First-principles data

crystal	case	functional	remark	result
Si DB backed by three O atoms near the Si$_{0.5}$Ge$_{0.5}$(001)/SiO$_2$ interface, Si$_{0.5}$Ge$_{0.5}$ strained to Si	3.6 Å into the amorphous SiO2 from interface 2, total charge 0, reaction: Si-F + H2O → Si-OH + HF	HISS	one path at one site in one model; not checked against measurements	relative energy of the initial configuration (zero: neutral passivated defect alone + gaseous H$_2$O) -0.11 eV; transition state (TS) energy with the non-interacting neutral passivated defect and H$_2$O gas molecule as the reference 1.28 eV
arsenic dangling bond backed by one indium and two gallium atoms in the vicinity of the Al$_2$O$_3$/In$_{0.5}$Ga$_{0.5}$As(110) interface	1.1 Å into the In0.5Ga0.5As from interface 2, the lower (110) face of In0.5Ga0.5As against Al2O3, total charge 0, reaction: As-H + H2O → As-OH + H2	DFT-HSE06	one path at one site in one model; an end point may not be fully relaxed; the path dips below its start; not checked against measurements	relative energy of the initial configuration (zero: neutral passivated defect alone + gaseous H$_2$O) -0.08 eV
Si dangling bond back-bonded to three N atoms near the interface of Si$_3$N$_4$ on the polar faces of Al$_{0.25}$Ga$_{0.75}$N	1.0 Å into the amorphous Si3N4 from interface 2, the N face, (000-1), of Al0.25Ga0.75N against Si3N4, total charge 0, reaction: Si-H + H2O → Si-OH + H2	DFT-r2SCAN	one path at one site in one model; not checked against measurements	relative energy of the initial configuration (zero: neutral passivated defect alone + gaseous H$_2$O) -0.13 eV; transition state (TS) energy with the non-interacting neutral passivated defect and H$_2$O gas molecule as the reference 1.60 eV; FS energy vs. lone neutral passivated center and H$_2$O(g) 0.14 eV